LDA on r²SCAN+rVV10 geometries run on a free-standing (-111) film of 6 cation layers cut from monoclinic (P21/c) HfO2, bare, doped with 1 Al for Hf and 1 interstitial H per 44 Å² cell, dopants in the outermost cation layer (remark: the same calculation in r2SCAN+rVV10 missed its lab check) finished: segregation energy from the film's middle (negative if favorable) = -1.226 eV per Al
one-shot HSE06 on r²SCAN+rVV10 orbitals and geometries run on a free-standing (101) film of 6 cation layers cut from tetragonal (P42/nmc) ZrO2, indexed on a 3.6 × 3.6 × 5.2 Å cell, bare, doped with 1 Al for Zr and 1 interstitial H per 45 Å² cell, dopants in the second cation layer (remark: the same calculation in r2SCAN+rVV10 missed its lab check; the doped film is only metastable with the dopants in the middle) finished: segregation energy from the film's middle (negative if favorable) = -0.554 eV per Al